At the PBEsol on HSE06 geometries level, the complex formed by Al substituting for Zr and Al substituting for Zr in monoclinic zirconia (charge -1, spin 1/2, about C1 symmetry, nucleus: Zr with 7 O at 2.09 to 2.25 Å, 4.0 Å from the atom with the most spin) (remark: this charge is never the stable one) shows a quadrupolar coupling constant of ⁹¹Zr of -36.1 MHz and an integrated spin magnetization in the atom's Voronoi volume of 0.002 electrons.